crystal & system & theory & result \\
\hline
[Zr(C$_{3}$H$_{2}$O$_{4}$)(OH)(H$_{2}$O)$_{4}$]+ in water & distorted pentagonal bipyramidal, singlet, ligand bound by 2 carboxyl O; ligand, in any protonation state: malonate & ωB97M-V/SMD//B3LYP-D4 with no outer waters & WBI(Zr–O_carboxyl) 0.57; WBI(Zr–OH) 1.08; lowest Zr–O(H2O) WBI 0.31; max. WBI(Zr–OH2) 0.35 \\
[Zr(C$_{3}$H$_{6}$NO$_{3}$)(OH)$_{3}$(H$_{2}$O)] species in an aqueous medium & distorted octahedral, singlet, ligand bound by 1 amine N and 1 carboxyl O, protonated at alcohol O; ligand, in any protonation state: L-serinate & ωB97M-V/SMD//B3LYP-D4 with no outer waters & WBI(Zr–O_carboxyl) 0.47; WBI(Zr–N_amine) 0.31; lowest Zr–hydroxide bond order (Wiberg) 0.85; max. WBI(Zr–OH) 0.86; Zr–O(water) Wiberg bond order 0.29 \\